compound & symmetry & case & method & result \\
\hline
B33 ZrNi & - & (010) surface plane, film thickness 4.9 Å & DFT-PBEsol & density of states within about 0.2 eV of the Fermi level 1.021 states/eV per atom \\
Ta2W2CN3 & Fmm2 & - & DFT-PBE & mean distance from C to its 6 nearest neighbours 2.217 Å \\
cubic Li2MgSi & P-43m, cubic & neutral silicon-on-magnesium antisite defect (SiMg) (next to 8 Li, 2 Mg and 4 Si), 32 atoms per supercell & DFT-PBEsol & mean outward shift of the defect site's first shell of neighbours -0.055 Å; largest shift of a host atom 0.123 Å \\
C49 titanium disilicide & Cmcm, orthorhombic & germanium at the silicon position (GeSi) (12-fold site), with 25% germanium & DFT-PBEsol & density of states within about 0.4 eV of the Fermi level 0.295 states/eV per atom \\